Computed values

- Sc4GeO8 (space group C2/m): r2SCAN+D3(BJ)-ATM (remark: doubtful) mean electron effective mass 0.98 m_e
- ordered MgHf$_{1.5}$Ti$_{0.5}$O$_{5}$ (space group Cm): GGA-PBEsol (remark: doubtful) mean electron effective mass 5.42 m_e